Calculated properties

Within PBEsol+D3(BJ), SbI4 (space group Imma, orthorhombic) (remark: doubtful: it includes the strain energy of another functional's geometry) is found to have an E_form of -0.60 eV atom⁻¹.
tantalum nitride (space group P63/mmc, hexagonal) was studied in optB88-vdW (remark: doubtful: it includes the strain energy of another functional's geometry), where its E_form equals -1.26 eV atom⁻¹. Experiment gives TaN (hexagonal) a formation enthalpy of -251 kJ/mol (298 K).
Within PET-OMat-S (machine-learned potential), MnFe6Pt2Ni (space group P4mm, tetragonal) is found to have an E_form of -0.05 eV atom⁻¹.
TiZr2S4Se2 (space group P-3m1, trigonal) was studied in optB88-vdW (remark: doubtful: it includes the strain energy of another functional's geometry), where its E_form equals -1.53 eV atom⁻¹.
Within revTPSS, Hf2TaC3 (space group P-3m1, trigonal) (remark: doubtful: it includes the strain energy of another functional's geometry) is found to have an E_form of -1.03 eV atom⁻¹.
Si2CGe (space group P-4m2) was studied in rev-vdW-DF2, where its E_form equals 0.31 eV atom⁻¹.
Within GGA-PBEsol, TlSbS3 (space group Pnma) (remark: doubtful: it includes the strain energy of another functional's geometry) is found to have an E_form of -0.16 eV atom⁻¹.
CaSm (space group R-3m, rhombohedral) was studied in MACE-MPA-0 (machine-learned potential), where its E_form equals 0.10 eV atom⁻¹.
TlH2F (space group P4/mmm, tetragonal) was studied in GGA-PBE, where its E_form equals -0.27 eV atom⁻¹.
Within GGA-PBEsol, IrPtNi2Si4 (space group Pm, monoclinic) is found to have an E_form of -0.67 eV atom⁻¹.
Within MS2, ordered MoS0.5Se1.5 (space group P-3m1, trigonal) (P-3m1 ordering, 5% unlike pairs) (remark: doubtful: it includes the strain energy of another functional's geometry) is found to have an E_form of -0.73 eV atom⁻¹.
Ga2AlAs2Sb (space group P3m1, trigonal) was studied in GGA-PBE, where its E_form equals -0.30 eV atom⁻¹.
ordered Sn0.25Ge0.625Si0.125 (space group P3m1, trigonal) was studied in DFT-LDA, where its E_form equals 0.07 eV atom⁻¹.
Within GGA-PBEsol, tantalum pentoxide (space group I4/mmm, tetragonal) is found to have an E_form of -2.75 eV atom⁻¹. Experiment gives Ta2O5 (β) a formation enthalpy of -489 kcal/mol (powder, 298.15 K, combustion bomb calorimetry).
Within PET-OMat-S (machine-learned potential), K8SeS3 (space group Pm-3m) is found to have an E_form of -1.08 eV atom⁻¹.
In3B5N8 (space group Pmm2) was studied in r²SCAN (remark: doubtful: it includes the strain energy of another functional's geometry), where its E_form equals -0.25 eV atom⁻¹.